First-principles data

clean Ru(0001) surface, reaction HfCp(NMe2)3 → Hf(C5H5)(NMe2)2* + NMe2* (HfCp(NMe2)3 = (cyclopentadienyl)tris(dimethylamido)hafnium) at a full inhibitor layer of hexafluoroacetylacetone (enol) (bound by Hhfac → C5HO2F6* + ½ H2; 2.5 per nm²), A = 1.57 nm² per cell
functional: r2SCAN+rVV10
remark: not checked against measurements; from a constrained structure, not a true saddle; the inhibitors move aside, over an unknown barrier
ΔE_TS (vs. separated reactants): 1.88 eV
activation energy E_a referenced to the adsorbed state: 2.71 eV
ΔE_TS = E_TS(with inhibitor) − E_TS(without inhibitor), best site on each surface: 4.36 eV

4H-SiC(0001) with H on all other sites, reaction H(g) + CH3* → CH2* + H2(g) (abstraction by a radical) at a surface Si atom, neighbouring Si site occupied by H, cell area 0.98 nm²
functional: r2SCAN+rVV10
difference in zero-point energy between the separated products and the separated reactants (products minus reactants): -0.09 eV